Formula; Space group; Case; Method; Remark; Result
gas-phase reaction Zn(OiPr)2 → Zn(OH)(OiPr) + propene; -; -; transition-state theory on PBE0-D3(BJ); not checked against measurements; "log10 of the high-pressure-limit unimolecular rate constant k∞ in s⁻¹ at 200 °C -13.4; log10 of the high-pressure-limit unimolecular rate constant k∞ in s⁻¹ at 300 °C -8.5; log10 of the high-pressure-limit unimolecular rate constant k∞ in s⁻¹ at 400 °C -5.1"
gaseous SeBr3; -; name: selenium tribromide; binary-encounter-Bethe (BEB) theory on Hartree-Fock orbitals with an ωB97M-V threshold; not checked against measurements; "total electron-impact ionization cross section at the peak 15.5 Å²; incident electron energy at maximum ionization cross section 62 eV"
Ga-Zn-O in the amorphous phase (Ga:Zn at. ratio 5:1); -; "Ga atom (neighbours O at 1.84, 1.88 and 1.89 Å; H at 1.86 Å; nearest metal Ga at 2.67 Å; 1.53 Å from the defect) at an O vacancy holding one H (charge 0; as H on metal; the missing O was bonded to 3 Ga; nearest metals Ga at 1.5 Å, Ga at 1.8 Å, Ga at 2.1 Å, Ga at 3.2 Å and Ga at 3.7 Å)"; HSE06 on r²SCAN geometries; "a learned potential made the glass; this form is never the stable one in HSE06"; "Ns↑ − Ns↓ in the atom's PAW sphere 0.037 electrons; p contribution to the atom's net spin in its projector augmented-wave (PAW) sphere 0.049 electrons; d-projected spin population within the atomic PAW sphere 0.020 electrons"
bixbyite In2O3; Ia-3; F on O's site, charge +1, no free-carrier scattering, 1e20 defects/cm³; r²SCAN + T-matrix and Boltzmann transport; "this method missed its lab check on dopants that give free carriers; the defect's scattering is probably a little low; the change in the bonds probably reaches beyond the atoms calculated"; "300 K lattice thermal conductivity with phonon MFPs boundary-limited to 20 nm 3.71 W m-1 K-1; 300 K lattice thermal conductivity with phonon MFPs boundary-limited to 100 nm 6.23 W m-1 K-1; 300 K lattice thermal conductivity with phonon MFPs boundary-limited to 1000 nm 10.5 W m-1 K-1"
SiO2(101) (α-cristobalite) with a surface hydroxyl density of 4.9 nm⁻² in the form of single silanols; -; "etch step (*NH)3SiF + HF(g) → (*NH)2SiF2 + *NH2 (HF breaking the Si-N back bond; NH in place of three of the site's O neighbours), in-plane supercell area: 1.63 nm2"; ωB97M-V//r²SCAN+rVV10; r2SCAN+rVV10 missed its lab check on barriers; "activation barrier relative to the adsorbed state 1.16 eV; energy of the TS referenced to the separated reactants 0.54 eV; reverse activation energy 1.06 eV"
amorphous Al2O3 on amorphous Si3N4; -; model's 2 Si atoms bonded to three O and one N in the amorphous Si3N4 in a stack; PBEsol on HSE06 geometries; "atoms' shifts narrowly missed their lab check; one small model of the interface; the frozen core made Si's shifts 12% too large in test molecules"; "mean Si 2p chemical shift (initial state) from the average binding energy in the bulk-like region of the amorphous Si3N4 1.04 eV; minimum Si 2p binding-energy shift in the initial-state approximation, referenced to the mean line inside the amorphous Si3N4 layer 0.61 eV; max. initial-state Si 2p BE shift (vs. mean BE inside the a-Si3N4) 1.48 eV"
amorphous In-Ga oxide (In:Ga = 2:1); -; "In atom (bonded to 5 O; to 6 O without the defect; 3.30 Å from the defect) at interstitial H (charge +1; as a hydroxyl; nearest metals Ga at 2.3 Å, Ga at 2.5 Å, In at 2.7 Å, In at 3.1 Å and In at 3.3 Å)"; LAK on r²SCAN geometries; "such values missed their lab check, which had only other elements; a learned potential made the glass; includes a lasting rearrangement of the glass"; indium-115 quadrupolar coupling C_Q 227 MHz
amorphous In-Ga-Zn-O (In:Ga:Zn = 2:1:3); -; "Zn atom (bonded to 3 O; 3.29 Å from the defect) at interstitial H (charge -1; as H on metal; nearest metals In at 1.8 Å, In at 2.5 Å, In at 2.9 Å, In at 3.2 Å and Zn at 3.3 Å)"; HSE06 on r²SCAN geometries; "such values missed their lab check; a learned potential made the glass; usually not the lowest form at this charge"; ⁶⁷Zn C_Q 49.7 MHz
glassy Ga2O3; -; "O atom (neighbours Ga at 1.80 Å (which has 4 O), Ga at 1.81 Å (5 O), Ga at 1.89 Å (4 O); 2.72 Å from the defect) at an O vacancy (charge +1; the missing O was bonded to 3 Ga; nearest metals Ga at 1.7 Å, Ga at 1.9 Å, Ga at 2.4 Å, Ga at 3.3 Å and Ga at 3.6 Å)"; r2SCAN; "not checked against measurements; a learned potential made the glass; this form is never the stable one in HSE06"; "¹⁷O Fermi contact term -63.9 MHz; principal ¹⁷O HFCC (smallest in magnitude) -56.3 MHz; ¹⁷O HFC tensor principal value of intermediate magnitude -56.3 MHz; ¹⁷O hyperfine tensor eigenvalue of greatest magnitude -79.0 MHz"
bare (110) face of molybdenum; -; "reaction toluidine → C7H8N* + H* (by N-H scission; toluidine = p-toluidine), 1.12 nm² periodic slab model"; RPBE//r²SCAN+rVV10; r2SCAN+rVV10 missed its lab check on barriers; "activation energy from the adsorbed state 0.85 eV; transition-state energy referenced to the reactants at infinite separation -0.32 eV"
adsorbed SF6 on the hydroxylated (-111) surface of monoclinic ZrO2, with 4.5 bridging OH groups per nm²; -; molecular adsorption, coverage 0.75 nm⁻²; r²SCAN+rVV10; -; "E_def(surface) 0.01 eV; energy cost of distorting the adsorbate from its free geometry to its adsorbed geometry 0.01 eV; interaction energy of the deformed adsorbate and surface -0.44 eV; change in nonlocal dispersion energy on adsorption -0.28 eV"
Ga-Zn-O in the amorphous phase (Ga:Zn at. ratio 1:1); -; Zn atom (bonded to 4 O at 1.87 to 2.11 Å), pristine, quenched model 2; HSE06 on r²SCAN geometries; "such values missed their lab check; a learned potential made the glass"; ⁶⁷Zn C_Q -26.0 MHz
In-Zn-O in the amorphous phase (In:Zn at. ratio 1:2); -; "In atom (neighbours O at 2.09, 2.15, 2.20, 2.25, 2.33 and 2.35 Å; nearest metal Zn at 3.20 Å; 3.96 Å from the defect) at interstitial H (charge 0; as H on metal; nearest metals Zn at 1.8 Å, Zn at 2.0 Å, In at 2.2 Å, Zn at 3.1 Å and Zn at 3.1 Å)"; HSE06 on r²SCAN geometries; "a learned potential made the glass; the structure isn't a minimum in HSE06; this method's Ga and In couplings were 30 to 70% too small in two measured radicals; the isotropic part lacks core polarization; this form is never the stable one in HSE06"; "isotropic hyperfine interaction with the indium-115 nucleus -44.2 MHz; principal hyperfine parameter Aii of ¹¹⁵In (smallest in magnitude) -43.9 MHz; ¹¹⁵In A-tensor principal value (middle by absolute value) -44.2 MHz; ¹¹⁵In A-tensor principal value (largest by absolute value) -44.5 MHz"
single Ru adatom on a 1-ML pseudomorphic Co overlayer on Rh(111); -; -; r²SCAN+rVV10; "not checked against measurements; it's partly embedded in the top layer; functionals disagree on its spin; the added element's arrangement is assumed"; adatom migration barrier for hopping in the most favourable direction 0.156 eV
amorphous In-Ga-Zn oxide (In:Ga:Zn = 5:1:6); -; "O atom (bonded to 1 In, 1 Ga and 2 Zn; 3.06 Å from the defect) at an O vacancy (charge 0; the missing O was bonded to 3 In and 1 Zn; nearest metals In at 1.5 Å, Zn at 1.8 Å, In at 2.3 Å, In at 2.9 Å and Zn at 3.3 Å)"; r2SCAN; "such values missed their lab check; a learned potential made the glass"; "¹⁷O NMR quadrupolar coupling parameter C_Q 4.26 MHz; ηQ 0.07"
amorphous Al2O3 surface with an OH density of 7.2 nm⁻²; -; "reaction O-H* + MoO2Cl2 → O-MoO2Cl* + HCl at a full inhibitor layer of butyltrihydroxysilane (bound by Si(nBu)(OH)3 + OH* → SiC4H11O3* + H2O; 3.6 per nm²), less one molecule per cell,, 1.11 nm² slab cell, gas phase at 10 Pa"; transition-state theory on ωB97M-V//r²SCAN+rVV10; "not checked against measurements; an unconfirmed saddle; one patch of a glass that a learned potential made; the slab has a lower form; with estimated vibrations"; "Ea(from adsorbed state, 400 °C) in the Arrhenius rate law 0.08 eV; decadic logarithm of the rate coefficient in s⁻¹ for reaction out of the adsorbed state at 400 °C 12.6; log10 of the rate constant of the reverse reaction in s⁻¹ at 400 °C 11.9; log10 of the reaction probability at 400 °C 0.0"